{"compound": "a-InGaZnO4 cooled at a rate of 270 × 10¹² K/s", "system": "Zn atom (with a share of the trapped electrons; neighbours O at 1.92, 2.10 and 2.19 Å; nearest metal In at 2.68 Å; 1.73 Å from the defect) at an O vacancy (charge 0; the missing O was bonded to 1 In and 3 Zn; nearest metals In at 1.4 Å, Zn at 1.7 Å, Zn at 2.1 Å, Zn at 2.4 Å and Ga at 3.7 Å)", "method": "HSE06 on r2SCAN geometries", "remark": "such values missed their lab check; a learned potential made the glass", "⁶⁷Zn NMR quadrupolar coupling parameter C_Q [MHz]": -29.3, "EFG asymmetry parameter η": 0.57}